First-principles data

Calculations on the neutral Zr_Ti defect in Mg1 Ti1 Zr2 (P4/mmm) (36-atom host supercell) with PBEsol yield a density of states within about 0.4 eV of the Fermi level of 0.931 states/eV per atom. With optB88-vdW, we obtain for a neutral Ge-on-Ni antisite (13-fold site) in Ni2Ge (P-62m) (27-atom cell) a density of states within about 0.4 eV of the Fermi level of 0.321 states/eV per atom. Calculations on the Zn_Al defect in Al1 Au1 (Pnma) (6.25% Zn substitution) with r2SCAN yield a density of states within about 0.4 eV of the Fermi level of 0.223 states/eV per atom. Calculations on Al5 Mo1 (P6_322) with HSE12s yield a density of states within about 0.4 eV of the Fermi level of 0.161 states/eV per atom.